Simulation summary

Q: What does r2SCAN+rVV10 on rescaled r2SCAN geometries give for the He_i defect in Ru2Al3 (#139) (p(He) = 1 bar, compound formation neglected) (remark: not checked against measurements)?
A: The log₁₀ solubility of He (He/host atomic ratio) at 100 °C is -65.7, the log₁₀ solubility of He (He/host atomic ratio) at 400 °C is -39.4 and the log₁₀ solubility of He (He/host atomic ratio) at 800 °C is -27.2.

Task: estimate the PBEsol on rescaled r2SCAN geometries result for the He_i defect in HfN (#225) (p(He) = 1 bar, compound formation neglected) (remark: not checked against measurements).
Answer: log₁₀ solubility of He (He/host atomic ratio) at 100 °C -65.5, log₁₀ solubility of He (He/host atomic ratio) at 400 °C -39.3 and log₁₀ solubility of He (He/host atomic ratio) at 800 °C -27.1

Q: What does r2SCAN on rescaled RPBE geometries give for interstitial He in Co (Fm-3m) (ferromagnetic, under 1 bar of He, if no compound forms) (remark: not checked against measurements; this functional tends to overestimate metals' moments)?
A: The log₁₀ solubility of He (He/host atomic ratio) at 100 °C is -74.2, the log₁₀ solubility of He (He/host atomic ratio) at 400 °C is -43.7 and the log₁₀ solubility of He (He/host atomic ratio) at 800 °C is -29.6.

Task: estimate the PBEsol on rescaled r2SCAN geometries result for the He_i defect in ZrSi2 (#63) (p(He) = 1 bar, compound formation neglected) (remark: not checked against measurements).
Answer: log₁₀ solubility of He (He/host atomic ratio) at 100 °C -48.1, log₁₀ solubility of He (He/host atomic ratio) at 400 °C -29.8 and log₁₀ solubility of He (He/host atomic ratio) at 800 °C -21.3

Q: What does PBEsol on rescaled r2SCAN geometries give for the He_i defect in IrAl (#221) (p(He) = 1 bar, compound formation neglected) (remark: not checked against measurements; the real crystal is probably full of vacancies, unlike this ideal one)?
A: The log₁₀ solubility of He (He/host atomic ratio) at 100 °C is -83.4, the log₁₀ solubility of He (He/host atomic ratio) at 400 °C is -48.9 and the log₁₀ solubility of He (He/host atomic ratio) at 800 °C is -32.8.